Ag7In (Fm-3m) by r²SCAN => volume per atom 17.8 Å³/atom